DFT results

[r2SCAN+rVV10] LiPaTiSe4 (space group Imma): mean Bader basin volume (Li) = 3.9 Å³, mean Bader basin volume (Pa) = 20.4 Å³, mean Bader basin volume (Ti) = 11.2 Å³, mean Bader basin volume (Se) = 33.9 Å³